## B1 Pd6 Y2 (R3̄m), (0001) face, slab thickness = 4.6 Å
r2SCAN results
density of electronic states g(E) within roughly 0.2 eV on either side of the Fermi level: 0.323 states/eV per atom

## zinc nitride (Ia3̄), Cu_Zn center, 1/24 substitution
HSE06 results
remark: doubtful: it includes the strain energy of another functional's geometry
substitution energy E_sub: 2.15 eV